Crystal; Symmetry; Case; Functional; Remark; Result
Y5Cu4Zr10N20; C2/m; -; r²SCAN; the magnetic order is undecided; net moment 0.02 μB per atom
Sc₂VO₅; Cmc2₁, #36; -; r2SCAN+rVV10; -; computed band gap 1.00 eV
SrLaGa₃O₇; Cmm2, #35; -; r²SCAN; -; "shear modulus 47 GPa; Young's modulus 123 GPa"
YNb₃O₆; P6₃22, #182; point defect Hᵢ; r2SCAN, against HSE06's band edges; -; formation energy of interstitial H⁺ at the valence-band top 1.78 eV
MoB₂O₆; P2/c, #13; -; r2SCAN+U+rVV10; -; "shear modulus 35 GPa; Young's modulus 83 GPa"
MgCd₃S₄; Pm3̄m, #221; -; r2SCAN+rVV10; -; energy of formation -0.96 eV per atom
SnGe2S5; I41md; -; r2SCAN+rVV10; -; flatness of the equilibrium shape 1
Rh2Au2Zn3; I4/mmm; -; r²SCAN; -; volume 14.5 Å³ per atom
SnV₂I₆; P3̄1m, #162; (101̄1) surface; r2SCAN+rVV10; -; surface energy 0.30 J/m²
rhombohedral lanthanum oxyfluoride; R3̄m, #166; -; an estimate of Ce³⁺'s light (r2SCAN+U ΔSCF and a learned potential's force constants); -; "estimated Stokes shift of Ce³⁺ 0.39 eV; estimated width of each of Ce³⁺'s two emission bands at 300 K 266 meV"
Sr₁₆AuZr₇O₃₂; P1̄, #2; -; r2SCAN0; -; "density 5.39 g/cm³; energy above competing phases 46 meV/atom"
Ti3BN; P21/m; (001) surface; r²SCAN; -; surface energy 2.87 J/m²